crystal  space group  case  functional  remark  result
elementary step CH₃CH₂CH₂* + * → CH₃CH₂CH* + H* on Ru(0001)  -  -  optB88-vdW//rev-vdW-DF2  not checked against measurements  reaction energy with each species adsorbed separately -0.45 eV
α-cristobalite SiO2(101) with 4.9 NH2 per nm²  -  band of the antisymmetric N-H stretch of weakly hydrogen-bonded NH2 bonded to Si (8 modes per cell), 1.6 nm² cell  rev-vdW-DF2  one of several forms of this termination  mean bond distance of the stretching bonds 1.020 Å
the reaction CoH(PF3)* → CoH* + PF3* on Co(0001)  -  -  optB88-vdW//rev-vdW-DF2  the same calculation in rev-vdW-DF2 missed its lab check; a ligand is bound by another atom than usual  activation energy from the adsorbed reactant 0.47 eV
amorphous InGaZnO4  -  Ga atom (bonded to 4 O; 2.37 Å from the defect) at interstitial H (charge +1; as a hydroxyl; nearest metals Ga at 2.4 Å, Ga at 2.6 Å, In at 2.7 Å, In at 2.8 Å and In at 2.8 Å)  HSE06 on r²SCAN geometries  such values missed their lab check; a learned potential made the glass  ⁷¹Ga C_Q -31.8 MHz
fivefold site of ScF₃(100)  -  ligand transfer F* + SiCl2(CH3)2 → Cl* + SiFCl(CH3)2, which hands Cl to a top Sc atom (originally bonded to 5 F), surface area of 1.62 nm² per cell  HSE06-D3(BJ)//r²SCAN+rVV10  not checked against measurements  ΔE_ads before reaction (negative if bound) -0.98 eV; net reaction energy including product desorption, relative to the separated reactants -0.33 eV; reaction energy with products still adsorbed, relative to the separated reactants -1.10 eV; ΔE_des of the gaseous product 0.77 eV
Ir  Fm-3m, No. 225  compressed along the [100] axis, cell otherwise free to relax  RPBE  -  true compressive stress at 0.8% compression 3.52 GPa; true compressive stress at 2% compression 9.01 GPa; true compressive stress at 4% compression 18.4 GPa; true compressive stress at 6% compression 27.7 GPa; true compressive stress at 8% compression 36.3 GPa
hexagonal La₂O₃  P-3m1, No. 164  Zn incorporated on the La sublattice, total magnetic moment 1 μB for q = -2 and 0 μB for q = -3  r2SCAN meta-GGA  one charge is never the lowest (negative U); this method missed its lab check  (-3/-2) triple acceptor level above the valence band 3.64 eV; (-3/-2) triple acceptor level below the conduction band 0.58 eV
amorphous-phase In₂O₃  -  O atom (bonded to 3 In; 3.16 Å from the defect) at an O vacancy holding two H (charge +2; as one H on metal and a hydroxyl; the missing O was bonded to 4 In; nearest metals In at 2.0 Å, In at 2.1 Å, In at 2.7 Å, In at 2.8 Å and In at 3.8 Å)  r2SCAN meta-GGA  such values missed their lab check; a learned potential made the glass  ¹⁷O quadrupolar coupling constant C_Q 5.82 MHz; quadrupolar asymmetry 0.14
hydroxylated monoclinic ZrO₂(-111) with 4.5 bridging OH/nm²  -  reaction O-H* + Zr(NEtMe)4 → O-Zr(NEtMe)3* + HNEtMe (first ligand exchange), A = 1.33 nm² per surface cell  HSE06-D3(BJ)//r²SCAN+rVV10  r2SCAN+rVV10 missed its lab check on barriers  overall reaction barrier, maximum energy rise from any state to a subsequent state, including product desorption 0.62 eV
Sc–Se pair (neutral atoms, isolated)  -  lowest state found, E(AB) − E(A) − E(B)  scalar-relativistic ωB97M-V  not checked against measurements  V(r = 1.2 Å) 49.85 eV; V(r = 1.3 Å) 32.83 eV; V(r = 1.4 Å) 21.16 eV; V(r = 1.5 Å) 12.82 eV; V(r = 1.6 Å) 6.908 eV; V(r = 1.8 Å) 0.028 eV
short-circuited Pt(111)/wurtzite Al₀.₆₇Sc₀.₃₃N(0001)/Pt(111) capacitor  -  thickness 16 cation layers, zigzag-chain ordering of the minority cation, fcc-Pt strained to the film's in-plane lattice, single domain, abrupt interfaces, P pointing from the first layer to the last  r²SCAN+rVV10  not checked against measurements  average Bader charge of the cations in cation plane 1 2.23 e; average Bader charge of the cations in cation plane 2 2.23 e; average Bader charge of the cations in cation plane 3 2.23 e; average Bader charge of the cations in cation plane 4 2.23 e; average Bader charge of the cations in cation plane 5 2.23 e; average Bader charge of the cations in cation plane 6 2.23 e
amorphous indium zinc oxide with an atomic In:Zn ratio of 1:1  -  O atom (bonded to 3 In and 1 Zn; to 4 In without the defect; 3.51 Å from the defect) at interstitial H (charge +1; as a hydroxyl; nearest metals In at 2.5 Å, In at 2.7 Å, In at 2.7 Å, Zn at 2.8 Å and Zn at 2.9 Å)  r2SCAN meta-GGA  not checked against measurements; a learned potential made the glass; includes a lasting rearrangement of the glass; without the cell's charged background, about 0.2 eV higher per unit of positive charge; with the core hole its sign may differ  initial-state ΔBE(O 1s) vs. the O mean in the defect-free film -0.39 eV; defect-induced initial-state shift in the O 1s binding energy of the same atom 0.07 eV
ordered PbZr₀.₅Ti₀.₅O₃  R3m, No. 160  interstitial Cl atom  HSE06 hybrid DFT  this charge state isn't settled  nearest-neighbour Cl–Ti distance, charge state -1 2.45 Å
GaN(0001) with H background coverage around the reaction site  -  reaction H2(g) + C2H5* → H* + C2H6(g) (exchange with a surface group; the molecule's H atom bonds to the surface group's C atom, and the rest of the molecule stays on the surface) at a surface Ga atom, fractional H surface coverage 0.75, Ga-H at a neighbouring site, slab supercell with 1.05 nm² surface area per side  RPBE//r²SCAN+rVV10  not checked against measurements  energy barrier measured from the adsorbed state 0.93 eV; transition-state energy relative to the separated reactants 0.97 eV; reverse activation energy from the adsorbed products 1.44 eV; overall reaction barrier, maximum energy rise from any state to a subsequent state, including product desorption 0.97 eV
the reaction SiBr3N(CH3)2* → SiBr2N(CH3)2* + Br* on Si-terminated NbSi2(10-12)  -  -  optB88-vdW//rev-vdW-DF2  the same calculation in rev-vdW-DF2 missed its lab check  activation energy from the adsorbed reactant 0.46 eV; apparent activation energy relative to the gas-phase reactant -0.40 eV
the gas-phase dissociation n-C3F7OCH3⁻ (in loosely held pieces) → CH3OCFCF2CF3 + F⁻  -  parent molecule: heptafluoropropyl methyl ether  ωB97M-V//ωB97X-D3(BJ)  not checked against measurements  0 K dissociation energy 2.57 eV
first transition state in the aqueous cleavage of the Si-N bond of Si(NH2)2F-NHSiH3 (a cluster model of silicon nitride) by F⁻ with NH4⁺  -  3 further explicit waters, etchant at 1 mol/L, its parts already together, associative path; at this point: Si-F forms  B3LYP-D4/C-PCM  -  interatomic distance r(Si-N) for the bond to the departing group 1.720 Å; magnitude of the imaginary vibrational frequency 97 cm^-1; internuclear distance of the nascent Si–F bond 2.474 Å; forming bond–leaving group bond angle 80 degrees
(Be, Hf)-codoped w-AlN with Be on 4.17% and Hf on 4.17% of cation sites  -  σ = 0, single SQS configuration, Al₄₄Be₂Hf₂N₄₈  HSE06 on r²SCAN+rVV10 geometries  this method missed its lab check  calculated electronic band gap (counting any defect levels) 5.31 eV
CH₄(ads) on β-Si₃N₄(0001), surface termination 6.0 NH₂/nm² + 6.0 NH/nm²  -  adsorbed as the whole molecule, 0.67 per square nanometre  r²SCAN+rVV10  -  net QTAIM charge of the adsorbate -0.01 e; vacuum-level change caused by the adsorbate 0.04 eV
clean Mo(110)  -  tricarbonyl(cycloheptatriene)molybdenum adsorbed on a full inhibitor layer of trimethoxy(propyl)silane (bound by Si(nPr)(OMe)3 → SiC5H13O2* + CH2O* + ½ H2; 2.0 per nm²), less one molecule per cell,, 1.54 nm² slab cell, gas phase at 10 Pa  transition-state theory on rev-vdW-DF2//r²SCAN+rVV10  not checked against measurements; a structure isn't fully relaxed; with estimated vibrations  common logarithm of the fraction of sites occupied by the intact molecule at equilibrium at 250 °C, disregarding reactions 0.0
[Pt(H₂O)₄]2+ = [Pt(OH)(H₂O)₃]+ + H+ (aqueous)  -  -  ωB97M-V/SMD//B3LYP-D4 with 12 explicit outer waters  this method missed its lab check; the method's mean absolute error on like measurements is 1.6 log units  pKa value at 25 °C 2.1; standard reaction free energy ΔG° at 25 °C 11.9 kJ mol⁻¹
solid LaCl₃  P63/m  etch reaction LaCl3(s) + 2 CO(g) → LaCl3(CO)2(g)  rev-vdW-DF2//r²SCAN+rVV10  only r2SCAN+rVV10 has a lab check's verdict  total reaction energy per atom removed 2.29 eV
elementary step CH₂CH* → CH₂C* + H* at the Co/Si-terminated (100) surface of CoSi  -  -  RPBE//rev-vdW-DF2  -  activation energy from the adsorbed reactant 1.38 eV
the first transition state in the aqueous cleavage of the Si-O bond of Si(OSiH3)2(CH3)-OSiH3 (a cluster model of a low-k organosilicate) by water (helped by H3PO4)  -  3 further explicit waters, etchant at 1 mol/L, associative path; at this point: Si-O forms and 2 H transfers  B3LYP-D4/C-PCM  -  interatomic distance r(Si-O) for the bond to the departing group 1.874 Å; magnitude of the imaginary vibrational frequency 541 cm^-1; internuclear distance of the nascent Si–O bond 1.905 Å; forming bond–leaving group bond angle 176 degrees